Calculations on a two-dimensional crystal of monoclinic InSbS2Se [P2_1/m] (2 layers) with rVV10 yield a VBM depth below vacuum of 5.83 eV. With r2SCAN+SOC, we obtain for tetragonal Mg3PtAu2 [P4/mmm] (remark: doubtful: it includes the strain energy of another functional's geometry) a ΔHf of -0.69 eV/atom. Calculations on a neutral vacancy on the Nb sublattice in tetragonal NbWMo2 [P4/mmm] (32-atom cell, from the pure elements) with r2SCAN+SOC yield a formation energy of 4.69 eV. With PBEsol+D3(BJ), we obtain for Zn2Ge2P3As [C2] a theoretical band gap of 0.97 eV. With HSE06, we obtain for Ti4C2SnPb [P2/m] a theoretical band gap of 0.00 eV. Calculations on the (11-20) surface of trigonal CdZn2Se3 [P3m1] (4.1 Å film) with PBEsol yield a VBM depth below vacuum of 5.79 eV. Calculations on ZrTiSe4 [P2/m] with optB88-vdW yield a density of states N(E) averaged over approximately EF ± 0.4 eV of 0.261 states/eV per atom. Calculations on the (10-10) surface of hexagonal Sc3CoAl3Sn2 [P-62m] (12.0 Å film) with vdW-DF3-opt1 yield a vacuum work function of 3.95 eV. Calculations on the (100) surface of tetragonal Ca4BiTe2Br [I4/mmm] (15.7 Å film) with r2SCAN yield an E_vac − E_CBM of 2.61 eV. With r2SCAN, we obtain for the (010) surface of TaFeGe [Pnma] (5.7 Å film) a vacuum work function of 4.48 eV. With MN12-SX, we obtain for NaCl-type gallium nitride a theoretical widest DOS gap near the Fermi level EF of 2.121 eV and a theoretical energy separation between the highest filled and lowest empty states of 2.121 eV. In the lab, GaN (wurtzite, P63mc) shows a band gap of 3.39 eV (298 K). With r2SCAN, we obtain for a neutral vacancy on the B sublattice (site 1 of 2) in trigonal InAl3B2P6 [P3m1] (36-atom cell) (remark: doubtful: the moment doesn't fit the electron count, so bands are partly filled on this k-mesh) a theoretical widest DOS gap near the Fermi level EF of 0.573 eV and a theoretical energy separation between the highest filled and lowest empty states of 0.000 eV. Calculations on the (10-10) surface of K2HfH6 [P-62m] (10.9 Å film) with r2SCAN yield a VBM depth below vacuum of 4.07 eV. With r2SCAN+rVV10, we obtain for the (101) surface of SrNi4Ga2 [I4/mcm] (10.5 Å film) a density of states N(E) averaged over approximately EF ± 0.2 eV of 0.719 states/eV per atom. Calculations on Cl at the S position (3-fold site) in rhombohedral Mo6TlS8 [R-3] (1 in 16) with r2SCAN yield a density of states N(E) averaged over approximately EF ± 0.4 eV of 0.546 states/eV per atom. With PBEsol, we obtain for orthorhombic Hf6VZn5 [Cmmm] a density of states N(E) averaged over approximately EF ± 0.4 eV of 0.872 states/eV per atom, a spin polarization near the Fermi level of -13.19 %, a Hill-averaged shear modulus GH of 43.94 GPa, a Young's modulus E in the Hill approximation of 118.0 GPa, a maximum local spin moment of 0.783 μ_B and a νH of 0.343.